[r²SCAN+D3(BJ)] MoSeTe (P21/m), sheet, 5 layers: DOS within ~0.2 eV of EF = 0.307 states/eV per atom